reaction RhCp(CO)2* → Rh(CO)2* + (Cp)* on Rh(211) precovered with 1.7 (Cp) per nm², simulation cell of 1.78 nm² in the surface plane
functional: RPBE//rev-vdW-DF2
remark: the layer rearranges into a higher form than its reference, and a lower one may exist; the search may have missed a lower arrangement of the layer; the clean surface's value is doubtful
energy of the transition state less that on the clean surface, both relative to the gas: 1.53 eV

a-Ga-Zn-O (cation ratio Ga:Zn = 5:1), Ga atom (bonded to 4 O; 3.41 Å from the defect) at an O vacancy with one H 2.2 Å away (charge -1; as H on metal; the missing O was bonded to 2 Ga and 1 Zn; the metals nearest to the vacant site are Ga at 1.6 Å, Ga at 1.7 Å, Zn at 2.4 Å, Ga at 3.0 Å and Ga at 3.1 Å)
functional: DFT-r2SCAN
remark: not checked against measurements; a learned potential made the glass; metals trap two of the electrons; without the cell's charged background, about 0.2 eV higher per unit of positive charge; with the core hole its sign may differ
initial-state Ga 1s binding-energy shift (relative to its element's mean in the defect-free film): 0.09 eV
initial-state Ga 1s binding-energy shift (relative to the same atom without the defect): 0.07 eV

amorphous phase of In-Ga-Zn-O with 2:1:2 cation stoichiometry, H atom (neighbours Ga at 1.62 Å (which has 3 O), Zn at 1.77 Å (3 O); nearest O at 2.79 and 2.83 Å) at an O vacancy holding one H (charge +1; as H on metal; the missing O was bonded to 1 In, 1 Ga and 1 Zn; nearest metals Ga at 1.9 Å, Zn at 2.2 Å, Zn at 2.7 Å, In at 3.0 Å and Ga at 3.7 Å)
functional: LAK on r2SCAN geometries
remark: such values missed their lab check, which had only other elements; a learned potential made the glass
quadrupole coupling C_Q of ²H: 0.081 MHz
field-gradient asymmetry η: 0.22

SiH2I2 + HBr → SiH2BrI + HI protolysis transition state in the gas phase, singlet pathway
functional: ωB97X-D3(BJ)
magnitude of the imaginary frequency: 291 cm-1
total Hirshfeld charge on the first reactant's atoms: -0.25 e

molybdenum disilicide (No. 139), palladium at an interstitial site
functional: PBEsol on r2SCAN geometries
remark: not checked against measurements; may not be converged with the cell's size
solution energy (against bulk Pd): 4.02 eV

HfS2 (P-3m1) with P on 5.56% of the S sites (1.7×10²¹ cm⁻³), ordered uncharged dopants in a bulk layered crystal, r2SCAN+rVV10-optimized lattice of the undoped material, spin-orbit effects ignored
functional: HSE06 on r2SCAN+rVV10 geometries
remark: not checked against measurements
shift of the conduction band edge on doping (aligned at the host's cores): 0.041 eV
spectral weight kept by the conduction band edge: 97 %
share of the conduction band edge on P: 2.1 %
spin splitting of the conduction band edge (minority minus majority): 0.049 eV

amorphous phase of In-Ga-Zn-O with 1:4:1 cation stoichiometry, In atom (bonded to 6 O; to 5 O without the defect; 3.54 Å from the defect) at interstitial H (charge -1; as H on metal; nearest metals In at 1.8 Å, In at 3.0 Å, Ga at 3.1 Å, Ga at 3.2 Å and Ga at 3.2 Å)
functional: DFT-r2SCAN
remark: not checked against measurements; a learned potential made the glass; usually not the lowest form at this charge; includes a lasting rearrangement of the glass; without the cell's charged background, about 0.2 eV higher per unit of positive charge; with the core hole its sign may differ
initial-state In 1s binding-energy shift (relative to its element's mean in the defect-free film): 0.09 eV
initial-state In 1s binding-energy shift (relative to the same atom without the defect): -0.12 eV

IGZO (No. 10), oxygen monovacancy complexed with an oxygen monovacancy, Ga and Zn ordered in rows, charge +1, spin 1/2, on the O site with 3 In and 1 Zn at a mean 2.12 Å and the O site with 3 In and 1 Zn at a mean 2.12 Å, about C2h symmetry, nucleus: O with 2 Ga at 1.90 to 1.91 Å and 1 Zn at 1.95 Å, 3.21 Å from the atom with the most spin, mean of 2 alike
functional: DFT-HSE06
remark: this charge is never the stable one
isotropic ¹⁷O hyperfine coupling a: -23.6 MHz
axial ¹⁷O hyperfine coupling b (A∥ = a + 2b): -2.96 MHz
quadrupole coupling eQVzz/h of ¹⁷O: 5.61 MHz
field-gradient asymmetry η: 0.16
net spin on the atom (in its Voronoi cell): 0.024 electrons
net s spin on the atom (in its PAW sphere): 0.003 electrons

reaction Ni(iPr-amd)2(g) + Al(CH3CH(CH2)CH3)3(g) → NiAl(s) + 2 CH3CH(CH3)NC(CH3)NC(CH3)CH3(g) + 3 CH3C(CH2)CH3(g) + 5/2 H2(g), iPr-amd: N,N'-diisopropylacetamidinate
functional: rev-vdW-DF2
remark: this method missed its lab check, putting depositions too far uphill
electronic reaction energy: 1.55 eV
reaction free energy with each gas at 1 bar (200 °C): -3.34 eV
reaction free energy with each gas at 1 bar (300 °C): -4.20 eV
reaction free energy with each gas at 1 bar (400 °C): -5.06 eV

amorphous phase of In-Ga-Zn-O with 4:2:3 cation stoichiometry, O atom (bonded to 2 In and 2 Zn; 3.18 Å from the defect) at an O vacancy holding one H (charge -1; as H on metal; the missing O was bonded to 1 In, 1 Ga and 2 Zn; nearest metals Ga at 1.7 Å, Zn at 1.9 Å, Zn at 1.9 Å, In at 2.6 Å and Ga at 3.2 Å)
functional: DFT-r2SCAN
remark: not checked against measurements; a learned potential made the glass; metals trap two of the electrons, and in HSE06 such forms are almost never as stable as charge +1; without the cell's charged background, about 0.2 eV higher per unit of positive charge; with the core hole its sign may differ
initial-state O 1s binding-energy shift (relative to its element's mean in the defect-free film): 0.16 eV
initial-state O 1s binding-energy shift (relative to the same atom without the defect): -0.02 eV

interstitial H near the interfaces of Hf0.5Zr0.5O2 over SiO2 on Si(001), 2.1 Angstrom into the amorphous SiO2 layer from interface 2, the first SiO2–Hf0.5Zr0.5O2 interface, bonded to 1 O at charge +1, to 1 Hf at charge -1
functional: DFT-r2SCAN
remark: one site in one model; shallow levels aren't counted
stable charge across the gap of Si: -1 e

antiferrodistortive strontium titanium oxide, gold at the titanium position, charge -2, spin 1/2, about C1 symmetry, nucleus: Sr with 11 O at 2.55 to 2.91 Å, 3.4 Å from the atom with the most spin
functional: DFT-HSE06
remark: this charge is never the stable one; some of the distortion may be the host's own
quadrupole coupling eQVzz/h of ⁸⁷Sr: -15.1 MHz
field-gradient asymmetry η: 0.74
net spin on the atom (in its Voronoi cell): -0.001 electrons
net d spin on the atom (in its PAW sphere): -0.001 electrons

monoclinic ZrO2(-111) hydroxylated to 4.5 bridged OH groups/nm², surface Zr atom (bonded to 6 O, and to N of the adsorbate; 1.6 Å below the adsorbate-free surface's top heavy atom) beside intact adsorbed 1,2,4-triazole, surface concentration Γ = 0.75 nm⁻²
functional: PBEsol ΔSCF on r2SCAN+rVV10 geometries
remark: its lab check passed, but had no case like this; its calibration, in a metal, may not carry over; less sure for a transition metal in a compound
core-level Zr 3d5/2 binding energy (from the vacuum level of the adsorbate-free surface, calibrated to one measured line): 185.58 eV

(10-10)-oriented β-phase Si3N4 with 3 Br in place of each of 3.0 N atoms per nm² of its originally bare surface, reaction N(surface) + 3 HBr(g) → 3 Br(surface) + NH3(g), lateral cell area of 1.32 nm²
functional: RPBE//r2SCAN+rVV10
remark: not checked against measurements; a rebuilt layer, which a real surface needn't reach; this coverage is unstable against its neighbours, or a lower structure was missed
mean reaction energy (from zero up to this coverage): -3.51 eV
mean reaction energy (from 2.3 per nm² up to this coverage): -3.19 eV

reaction Co(tmeda)Cl2* → Co(CH3N(CH2)CH2CH2N(CH3)CH3)Cl2* + H* on Co/Si-terminated CoSi(100) precovered with 10.2 H per nm², 1.56 nm² cell, tmeda: tetramethylethylenediamine
functional: harmonic transition-state theory on rev-vdW-DF2
remark: this method missed its lab check on clean surfaces' barriers; may be too fast, as any rise to the separated fragments isn't counted
log10 of the forward rate constant in s⁻¹ (200 °C): -4.9
log10 of the forward rate constant in s⁻¹ (300 °C): -1.7
log10 of the forward rate constant in s⁻¹ (400 °C): 0.5
log10 of the reaction probability per collision from the gas (300 °C, if the layer doesn't block it): -10.6

cadmium(II) sulfide (No. 216), under (111)[1-10] shear, all other stress components relaxed
functional: DFT-r2SCAN
remark: on a k-mesh that may miss the band edges
calculated band gap (at 0% shear strain): 1.54 eV
calculated band gap (at 1.4% shear strain): 1.51 eV
calculated band gap (at 3.5% shear strain): 1.48 eV
calculated band gap (at 7% shear strain): 1.42 eV
calculated band gap (at 10.5% shear strain): 1.36 eV
calculated band gap (at 14% shear strain): 1.32 eV

AlH(CH3)/D0_23-ZrAl3(110) (Al-terminated)
functional: rev-vdW-DF2
remark: this method missed its lab check
formation energy (against Al(s) and CH4(g)): -0.18 eV

the reaction HfH(cyclo[CCHCHCHCH])Cp(NH)Cl* → HfH(cyclo[CCHCHCHCH])Cp(NH)* + Cl* on Hf/N-terminated HfN(100)
functional: harmonic transition-state theory on RPBE//rev-vdW-DF2
log10 of the forward rate constant in s⁻¹ (200 °C): 11.0
log10 of the forward rate constant in s⁻¹ (300 °C): 11.3
log10 of the forward rate constant in s⁻¹ (400 °C): 11.4
log10 of the backward rate constant in s⁻¹ (300 °C, per site at unit coverages): 7.3

Si vacancy on Ru/Si-terminated Pnma Ru2Si(100), bulk-terminated, minimum-surface-energy termination
functional: RPBE
remark: not checked against measurements; its lowest form is Ru vacancy plus Ru on Si's site; a lower form of the defect may exist; may depend on the cell's size; uses lower magnetic states in which it wasn't relaxed; this ideal face wouldn't be stable in equilibrium
effective formation energy (against the bulk, stoichiometric crystal at 300 °C): 1.24 eV

freestanding 6-cation-layer (100) slab cleaved from bulk C2/m β-Ga2O3, hkl for a, b, c = 12.2, 3.0, 5.8 Å, (2×1) lateral supercell, no adsorbates, 2 Mg_Ga and 1 V_O in each 35 Å² surface cell, dopants in cation layer 1
functional: r2SCAN on r2SCAN+rVV10 geometries
remark: the same calculation in r2SCAN+rVV10 missed its lab check
segregation energy from the film's middle (negative if favorable): -0.302 eV per Mg

pristine (001) facet of monoclinic-phase HfO2, ordered monolayer of the phosphonic acid C4H11O3P (R-PO(OH)2 → RPO3H* + H*, R = butyl, H* on a surface anion), 3.79 molecules/nm², 1 per cell
functional: rev-vdW-DF2
remark: this kind of calculation missed its lab check; such tilts were far too large; includes a rearrangement of the surface
tilt of the tails from the surface normal: 38 degrees

(111) surface of platinum with 25% of its fcc hollows occupied by oxygen in a 2×2 superstructure, O atom (in OH; bonded to H, and to Pt of the surface) of reacted acetic acid (split into C2H3O (on O and Pt) and OH (on Pt)), surface concentration Γ = 0.94 nm⁻²
functional: RPBE ΔSCF on r2SCAN+rVV10 geometries
remark: not checked against measurements; other products may be lower
core-level O 1s binding-energy shift (relative to O bonded to H and C in gaseous AcOH, after adding the adsorbate-free surface's work function): -5.03 eV

bare molybdenum (110) substrate, band of the bend of SiH bonded to three Mo (the higher in wavenumber of 2 such; one mode per cell) at the reacting site before the step Cl* + SiH3* → SiH3Cl (earlier: SiH3Cl dissociates at its bond to Cl), lateral cell size 1.1 nm²
functional: rev-vdW-DF2
remark: such values missed their lab check in r2SCAN+rVV10
harmonic wavenumber: 625 cm-1

a-In-Zn-O (cation ratio In:Zn = 5:1), In atom (bonded to 5 O; 3.70 Å from the defect) at an O vacancy (charge +2; the missing O was bonded to 3 In; nearest metals In at 2.3 Å, In at 2.4 Å, In at 2.4 Å, In at 3.2 Å and In at 3.5 Å)
functional: HSE06 on r2SCAN geometries
remark: such values missed their lab check, which had only other elements; a learned potential made the glass
quadrupole coupling C_Q of ¹¹⁵In: 217 MHz